Simulation summary

Interstitial Al diffusion in Ti5Si3 [P63/mcm] was studied in r2SCAN, where its magnetic moment of the aluminum atom in the minimum-energy configuration equals 0.0 μB, its relaxation volume Ω_rel of the lowest-energy state equals 16.6 Å^3, its shortest Al–Ti interatomic distance in the most stable configuration equals 2.65 angstrom and its shortest Al–Si interatomic distance in the most stable configuration equals 2.92 angstrom.
Al diffusing by the vacancy mechanism in Ta2N [P-31m] (on the Ta sublattice, in a pair with one Ta vacancy) was studied in r2SCAN, where its transition-state aluminum magnetic moment equals 0.0 μB, its relaxation volume at the saddle point equals -1.1 Å^3, its nearest aluminum-nitrogen distance at the transition state equals 2.06 angstrom and its nearest aluminum-tantalum distance at the transition state equals 2.62 angstrom.